DFT results

Compound & Symmetry & Case & Functional & Remark & Total reaction energy per atom removed [eV] \\
\hline
bare (0001) face of alpha-phase Al2O3 & - & reaction Al* + 3 HCl(g) + 2 N2H4(g) → Al vacancy holding 3 H + AlCl3(N2H4)2(g) at a top Al atom (originally bonded to 3 O), periodic surface cell, 1.37 nm² in area & r²SCAN+rVV10 & not checked against measurements & -4.38 \\
sixfold-coordinated site on GaF3(01-12) & - & reaction Ga* + 3 F* + CH3OH(g) → Ga vacancy + GaF2(OCH3)(g) + HF(g) at a top Ga atom (originally bonded to 6 F), periodic surface cell, 2.01 nm² in area & ωB97M-V//r²SCAN+rVV10 & r2SCAN+rVV10 missed its lab check on which materials etch & 4.59 \\
MgF2(110) surface & - & reaction Mg* + 2 F* + 2 Zn(C2H5)2(g) → Mg vacancy + Mg(C2H5)2(g) + 2 ZnF(C2H5)(g) at a top Mg atom (originally bonded to 5 F), periodic surface cell, 1.58 nm² in area & HSE06-D3(BJ)//r²SCAN+rVV10 & r2SCAN+rVV10 missed its lab check on which materials etch & 7.86 \\
solid Cu2O & Pn-3m & etch reaction 1/2 Cu2O(s) + H(Me2amd)(g) → Cu(Me2amd)(g) + 0.5 H2O(g) (Me2amd = N,N'-dimethylacetamidinate) & rev-vdW-DF2//r²SCAN+rVV10 & only r2SCAN+rVV10 has a lab check's verdict & 2.45 \\